First-principles data

* GaN, pair made of an Al-for-Ga substitution and interstitial N, charge +1, spin 1, about Cs symmetry, nucleus: Ga with 4 N at 1.90 to 1.98 Å, 2.68 Å from the atom with the most spin: DD-PBE0 on HSE06 geometries e²qQ/h for ⁶⁹Ga 47.0 MHz, net spin within the atom's Voronoi cell 0.033 electrons